First-principles data

crystal  space group  case  method  remark  result
As2 Sn1 Tl1  P3m1  -  r²SCAN  -  net spin moment 0.00 Bohr magnetons per atom
Mg1 Nb2 S6 Zr1  Cm  -  r²SCAN  the magnetic order is undecided  net spin moment 0.09 Bohr magnetons per atom
In2 Na3 Rh1 S6  C2/m  -  r²SCANh  -  E_form -1.08 eV/atom
In1 Sn1 Ti1  Pbam  NM calculation  r²SCAN  -  E_form -0.15 eV/atom